Simulation summary

| crystal | system | theory | remark | shortest In–Mo_surf bond distance [Å] | d_max(In–Mo) to the surface [Å] | height above the topmost non-hydrogen atom of the adsorbate-free surface [Å] |
|---|---|---|---|---|---|---|
| adsorbate-free Mo(110) | In atom (bonded to 4 Mo of the surface) of reacted InCl3 (split into In (on Mo) and 3 × Cl (on Mo)), coverage 0.89 per nm² | r²SCAN+rVV10 | other products may be lower | 2.79 | 3.15 | 2.3 |